DFT results

compound, case, theory, remark, mean ICOHP of F–Sr pairs for added F bonded to 2 Sr and 2 Ti [eV], mean F–Sr BO from ICOBI for added F bound to 2 Sr and 2 Ti, mean ICOHP(F–Ti) for added F with 2 Sr and 2 Ti neighbours [eV], mean F–Ti BO from ICOBI for added F bound to 2 Sr and 2 Ti
"SrTiO₃(001) (tetragonal, TiO₂-terminated), starting from the bare surface, with 0.8 O per square nanometre exchanged for 2 F apiece", 1.21 nm² cell, r2SCAN+rVV10, from a provisional projection, -0.59, 0.05, -2.14, 0.23